According to PBE+D3(BJ), trigonal VWS2Se2 [P3m1, trigonal] has an electronic density of states at the Fermi level N(EF) of 0.244 states/eV per atom, a DOS spin polarization near EF of -57.14 % and a largest atomic spin magnetic moment of 0.658 Bohr magnetons.
At the PBE level, InGaO3 [Cm] (+1.5% biaxial strain in the (100) plane) shows an a-axis length of 12.27 Å, a b lattice parameter of 3.274 Å, a c lattice constant of 6.542 Å, a D_calc of 6.126 g/cm^3, a nearest-neighbor distance averaged over all atoms of 1.984 Å and a min. Ga–1NN distance of 1.905 Å.
In experiments on unstrained InCuS2 (I-42d), the band gap is 1.54 eV (direct). According to PBEsol, roquesite (InCuS2) (-0.75% uniaxial strain along [110]) has a calculated band gap of 0.00 eV.
At the PBEsol level, w-BN [P63mc] shows a min. optical phonon freq. at Γ (imag. as negative) of 468.2 cm-1.